First-principles data

We ran OFR2 on Ta3Nb2Ge (Cmmm) (remark: doubtful: it includes the strain energy of another functional's geometry) and found that its energy of mixing from Nb5Ge and Ta5Ge in the Cmmm structure is 3.271 meV/atom.